DFT results

With r2SCAN+SOC, we obtain for Hf replacing Zr (8-fold site) in Zr₅Pb₃ (P6₃/mcm) (1 in every 20 substituted) a density of electronic states g(E) within roughly 0.4 eV on either side of the Fermi level of 0.650 states/eV per atom.

Calculations on Al replacing Pt (site 2 of 3) in Y₂Pt₄NiGa₃ (C222) (1 in every 12 substituted) with DFT (r2SCAN) yield a density of electronic states g(E) within roughly 0.4 eV on either side of the Fermi level of 0.542 states/eV per atom.

With DFT (LDA), we obtain for Rh₃Sn (Pm3̄m) a density of electronic states g(E) within roughly 0.4 eV on either side of the Fermi level of 1.139 states/eV per atom.

With r2SCAN+rVV10, we obtain for Ni4GeSi3 (Cmc21) a density of electronic states g(E) within roughly 0.4 eV on either side of the Fermi level of 0.271 states/eV per atom.

Calculations on Hf₂CoCu₃Al₂ (P3m1) with HSEsol yield a density of electronic states g(E) within roughly 0.4 eV on either side of the Fermi level of 0.385 states/eV per atom.

Calculations on Te replacing S in CaAg₂GaS₄ (I4̄2m) (1 in every 16 substituted) with hybrid DFT (HSE06) yield a density of electronic states g(E) within roughly 0.4 eV on either side of the Fermi level of 0.151 states/eV per atom.

Calculations on ZrTi₂Te₆ (P3̄1m) with M06-SX yield a density of electronic states g(E) within roughly 0.4 eV on either side of the Fermi level of 0.241 states/eV per atom.

Calculations on WPd4Au (Pmmm) with DFT-PBEsol yield a density of electronic states g(E) within roughly 0.4 eV on either side of the Fermi level of 0.588 states/eV per atom.

Calculations on La replacing U in U₂Co₂In (P4/mbm) (1 in every 12 substituted) with DFT-PBEsol yield a density of electronic states g(E) within roughly 0.4 eV on either side of the Fermi level of 1.706 states/eV per atom.

Calculations on Br replacing Te (site 2 of 5) in ordered PtS₀.₇₅Te₁.₂₅ (P3m1) (1 in every 20 substituted) with SCAN+rVV10 yield a density of electronic states g(E) within roughly 0.4 eV on either side of the Fermi level of 0.324 states/eV per atom.

With DFT-PBEsol, we obtain for a neutral Au vacancy (site 1 of 3) in LaAu₆ (C2/c) (28-atom supercell) a density of electronic states g(E) within roughly 0.4 eV on either side of the Fermi level of 0.380 states/eV per atom.

Calculations on Ti₃VMn₄ (P4/mmm) with DFT (LDA) (remark: doubtful: the average over energy may be far from the value at the Fermi level itself, and can even change the other way) yield a density of electronic states g(E) within roughly 0.4 eV on either side of the Fermi level of 0.995 states/eV per atom.